DFT results

Within PBEsol, a neutral palladium antisite on the phosphorus site (Pd<sub>P</sub>) in BaPdP (space group P-6m2) (24-atom cell, from the pure elements) is found to have a formation energy of 1.92 eV.
A 2D form of Hf<sub>3</sub>TiS<sub>4</sub>Se<sub>4</sub> (space group Pm) (2 layers) was studied in rVV10 (remark: doubtful), where its average electron effective mass equals 0.53 m_0.
The (110) surface of Fe2Ni3Cu (space group P4/mmm) (3.5 Å film) was studied in HSE06 (remark: doubtful: it includes the strain energy of another functional's geometry), where its specific surface energy equals 1.77 J/m².
Within HSE06, tantalum at the scandium position (Ta<sub>Sc</sub>) in ScPdNiGa (space group F-43m) (1 in 8) is found to have a substitution energy of 1.33 eV.
Within PBEsol+DMFT, cobalt at the platinum position (Co<sub>Pt</sub>) (site 3 of 4) in Sc<sub>2</sub>Pt<sub>9</sub>Bi (space group P4/mmm) (1 in 18) is found to have a largest screened d-shell local moment in the paramagnetic phase of 1.511 μ_B and a largest instantaneous d-shell magnetic moment of 1.828 μ_B.
LiAuC<sub>2</sub> (11-20) (space group P-6m2) (13.1 Å film) was studied in HSE06, where its E<sub>vac</sub> − E<sub>VBM</sub> equals 6.71 eV.
Within rSCAN, CuI<sub>2</sub>Cl (space group P2<sub>1</sub>/m) (remark: doubtful: it includes the strain energy of another functional's geometry) is found to have an enthalpy of formation of -0.39 eV per atom.
CsAgRuBr3Cl3 (space group P1) was studied in PBEsol, where its largest on-site spin moment equals 1.168 μ_B and its mixing enthalpy with respect to P312 CsAgRuCl<sub>6</sub> and P312 CsAgRuBr<sub>6</sub> equals -1.042 meV atom⁻¹.
A neutral hydrogen interstitial (H<sub>i</sub>) in Rb<sub>2</sub>NaAlH<sub>6</sub> (space group Fm-3m) (40-atom cell) was studied in r2SCAN+D3(BJ), where its total spin moment per cell equals 1 μ_B and its largest on-site spin moment equals 0.066 μ_B.
Within PBEsol+D3(BJ), sodium at the calcium position (Na<sub>Ca</sub>) in BaCa<sub>2</sub>MgSi<sub>2</sub>O<sub>8</sub> (space group P-3) (1 in 6) is found to have a total spin moment per cell of 0.999 μ_B and a largest on-site spin moment of 0.159 μ_B.
A neutral sulfur antisite on the rhodium site (S<sub>Rh</sub>) in Rh<sub>3</sub>Bi<sub>2</sub>S<sub>2</sub> (space group I2<sub>1</sub>3) (28-atom cell, from the pure elements) was studied in r2SCAN, where its formation energy equals 1.89 eV.
MgAgInSe3 (space group Cm) was studied in r2SCAN, where its polycrystalline shear modulus in the Voigt-Reuss-Hill approximation equals 14.42 GPa, its polycrystalline Young's modulus (Hill) equals 39.46 GPa, its isotropic Poisson ratio (VRH) equals 0.368, its isotropic aggregate V<sub>P</sub> equals 3.767 km/s, its aggregate shear-wave velocity V<sub>S</sub> equals 1.719 km/s and its θ<sub>D</sub> from the mean sound velocity equals 191.2 K.
Within PBEsol, Cs<sub>4</sub>Au<sub>2</sub>Cu<sub>2</sub>TeSe<sub>2</sub>S (space group P1) (remark: doubtful: it relaxed to a cell whose proportions differ from the given one's by over 8%) is found to have an average electron effective mass of 0.33 m_0.
Within MACE-MPA-0 (machine-learned potential), V<sub>2</sub>Se<sub>3</sub> (010) (space group Cm) (15.5 Å film) is found to have a specific surface energy of 0.18 J/m².
Within PBEsol+SOC, a neutral missing tellurium atom (v<sub>Te</sub>) in NpSbTe (space group P4/nmm) (24-atom cell) is found to have an electronic density of states near the Fermi level (within about 0.4 eV) of 1.998 states/eV per atom, a total spin moment per cell of 28.52 μ_B, a largest on-site spin moment of 3.506 μ_B and a largest orbital moment magnitude on any atom of 3.586 μ_B.
Within HSE06, a neutral Cu vacancy (site 3 of 3) in NiCu3Al6 (space group P3m1) (30-atom cell, from the pure elements) (remark: doubtful: it includes the strain energy of another functional's geometry) is found to have a formation energy of 0.73 eV.
Within PBEsol, the (11-20) surface of MgCd2SSe2 (space group P3m1) (7.8 Å film) is found to have a specific surface energy of 0.53 J/m².
Within AM05, germanium at the thallium position (Ge<sub>Tl</sub>) in Li<sub>3</sub>Tl (space group Fm-3m) (1 in 8) (remark: doubtful: it includes the strain energy of another functional's geometry) is found to have a substitution energy of -0.29 eV.
manganese disilicide (001) (space group I4/mmm) (14.6 Å film) was studied in HISS (remark: doubtful), where its WF equals 4.60 eV.
SrGaAlS<sub>4</sub> (space group P4/nbm) was studied in r2SCAN, where its a-axis lattice constant equals 7.486 angstrom and its c lattice constant equals 5.947 angstrom.
Within AM05, vanadium at the zinc position in zinc metasilicate (space group Ibam) (1 in 8) (remark: doubtful: the moment doesn't fit the electron count, so bands are partly filled on this k-mesh) is found to have a calculated max. energy gap near E<sub>F</sub> of 2.882 eV and a calculated gap between the highest occupied and lowest unoccupied levels of 0.000 eV.
Within rVV10, carbon at the sulfur position (C<sub>S</sub>) in alpha-mercury sulfide (1 in 12) is found to have a substitution energy of 5.48 eV.
Selenium at the sulfur position (Se<sub>S</sub>) (site 2 of 4) in Nb<sub>2</sub>MoVS<sub>8</sub> (space group P-6m2) (1 in 24) was studied in MACE-MPA-0 (machine-learned potential) (remark: doubtful: it includes the strain energy of another functional's geometry), where its substitution energy equals 0.20 eV.
Co<sub>3</sub>Pt<sub>4</sub>Ni<sub>2</sub> (space group C2/m) was studied in EAM (force field), where its lowest optical phonon frequency at Γ (imaginary shown as negative) equals 67.42 cm⁻¹.